Simulation summary

Q: What does GGA-PBEsol give for the band of the symmetric Si-Cl stretch of Cl bonded to Si (mixed with the Si-Si stretch of SiH bonded to two Cl and Si; one mode per cell) at the reacting site after the step SiHCl3(g) → SiHCl2* + Cl* (at two neighbouring top atoms (bare Si and bare Si)) on otherwise hydrogen-covered silicon (111) face (1.2 nm² cell) (remark: not checked against measurements; the product may have lower forms; rough, from few k-points)?
A: The in-plane infrared intensity Ix + Iy per cell is 19 km/mol.

Q: What does r2SCAN+rVV10 give for the band of the bend of OH bonded to Hf (mixed with the motion of the slab's own bonds; torsion of OH bonded to Si; one mode per cell) at the reacting site before the step Hf-O-H* + ZnEt2 → Hf-O-ZnEt* + C2H6 (earlier: HfCl4 binds at O-H and loses Cl as HCl, then H2O replaces the grafted group's Cl with OH, releasing HCl (three times)) on α-cristobalite SiO₂(101) surface with 4.9 single silanol groups per nm² (1.6 nm² cell) (remark: not checked against measurements; less sure, as it couples to atoms that were held)?
A: The IR intensity per cell from the dynamic dipole normal to the surface is 5.2 km/mol.

Task: estimate the GGA-PBEsol result for the band of the skeletal bend at C bonded to Co, O and three Rh (mixed with the antisymmetric Co-C stretch of CH bonded to two C and Co; antisymmetric Rh-C stretch of C bonded to Co, O and three Rh; one mode per cell) at the reacting site after the step CoCp(CO)2 → Co(C5H5)(CO)* + CO* on pristine Rh(111) slab (1.0 nm² cell) (remark: not checked against measurements; the product may have lower forms).
Answer: IR intensity per cell from the dynamic dipole normal to the surface 0.0 km/mol

Task: estimate the r2SCAN+rVV10 result for the band of the rock of CH3 bonded to N (mixed with the antisymmetric N-C stretch of CH3 bonded to N; the 3rd highest in wavenumber of 3 such; 6 modes per cell) at the reacting site after the step N-H* + Hf(NMe2)4 → N-Hf(NMe2)3* + HNMe2 on (101̄0)-oriented β-Si₃N₄ with 4.5 NH₂ and 4.5 NH surface species per nm² (1.3 nm² cell) (remark: not checked against measurements; the product may have lower forms).
Answer: IR intensity per cell from the dynamic dipole normal to the surface 6.9 km/mol

Task: estimate the GGA-PBEsol result for the band of the Ga-O stretch of O bonded to Ga and Mo (mixed with the Mo-O stretch of O bonded to Ga and Mo; one mode per cell) at the reacting site before the step O-H* + O-MoO2Cl* → (O)2MoO2* + HCl (earlier: MoO2Cl2 binds at O-H and loses Cl as HCl) on a-InGaZnO₄ with 6.9 surface OH sites per nm² (1.2 nm² cell) (remark: not checked against measurements; one small patch, and a learned potential made the glass; less sure, as it couples to atoms that were held; rough, from few k-points).
Answer: in-plane infrared intensity Ix + Iy per cell 8.4 km/mol

Task: estimate the GGA-PBEsol result for the band of the bend of SiH bonded to two Ge and Si (the lower in wavenumber of 2 such; one mode per cell) at the reacting site before the step H* + H* → H2(g) (at neighbouring atoms of two dimers in one row (Si-H and Si-H)) on otherwise clean Si0.25Ge0.75(001)-2×1 (2.5 nm² cell) (remark: not checked against measurements).
Answer: IR intensity per cell from the dynamic dipole normal to the surface 0.0 km/mol

Task: estimate the r2SCAN+rVV10 result for the band of the umbrella of CH3 bonded to Ir (one mode per cell) at the reacting site after the step SiMe3* → SiMe2* + Me* (earlier: SiMe3(NMe2) dissociates at its bond to NMe2) on bare Ir(111) (1.0 nm² cell) (remark: not checked against measurements; the product may have lower forms).
Answer: IR intensity per cell from the dynamic dipole normal to the surface 0.0 km/mol

Q: What does r2SCAN+rVV10 give for the band of the rock of CH2 bonded to C and Ru (mixed with the rock of CH3 bonded to C; the lower in wavenumber of 2 such; one mode per cell) at the reacting site after the step Ru(dmbd)(CO)3 → Ru(dmbd)(CO)2* + CO* (dmbd = 2,3-dimethylbutadiene) on pristine Mo(110) slab (1.1 nm² cell) (remark: not checked against measurements; the product may have lower forms)?
A: The IR intensity per cell from the dynamic dipole normal to the surface is 1.3 km/mol.

Task: estimate the rev-vdW-DF2 result for the band of the symmetric Ru-O stretch of O bonded to two Ru (one mode per cell) at the reacting site after the step RuO4 → RuO3* + O* on bare Ru(0001) (1.0 nm² cell) (remark: not checked against measurements; the product may have lower forms).
Answer: IR intensity per cell from the dynamic dipole normal to the surface 4.8 km/mol

Q: What does GGA-PBEsol give for the band of the O-H stretch of hydrogen-bonded OH bonded to three Al (one mode per cell) at the reacting site after the step O-SiMe3* + Al2Me6 → O-Al2Me5* + SiMe4 (earlier: SiMe3(NMe2) binds at O-H and loses NMe2 as HNMe2) on hydroxylated α-Al₂O₃(0001) with a bridging OH density of 15.3 nm⁻² (1.4 nm² cell) (remark: not checked against measurements; the product may have lower forms)?
A: The IR intensity per cell from the dynamic dipole normal to the surface is 3.4 km/mol.

Task: estimate the GGA-PBEsol result for the band of the Hf-O stretch of O bonded to three Hf and Si (one mode per cell) at the reacting site after the step O-H* + SiCl4 → O-SiCl3* + HCl on (1̄11) facet of monoclinic HfO₂ hydroxylated to 2.3 terminal and 2.3 bridging OH sites per nm² (1.3 nm² cell) (remark: not checked against measurements; the product may have lower forms; less sure, as it couples to atoms that were held).
Answer: IR intensity per cell from the dynamic dipole normal to the surface 0.4 km/mol